Simulation summary

native oxide of Co metal (wurtzite CoO(0001) model, 5.7 bridging OH groups per nm²), inhibitor layer of pyridine (bound by pyridine → pyridine*), grafting density 0.7 molecules/nm², 1.40 nm² simulation cell / r²SCAN+rVV10 (remark: this layer may not form) / mean length of the N-Co bonds to the surface 2.02 Å / mean Bader charge of a molecule's largest adsorbed fragment 0.04 e / change in the cell's dipole moment from the uninhibited surface (positive if its positive end points outward) 0.37 e Å